Simulation summary

MACE-MPA-0 (machine-learned potential) gives AgCo4Sn in F-43m, cubic a volume of 14 Å³ per atom.